First-principles data

MgGeAs2 in I-42d, at 1.5 GPa by HSE06 hybrid DFT (remark: without LO-TO splitting) => ω_max(Γ) 304 cm-1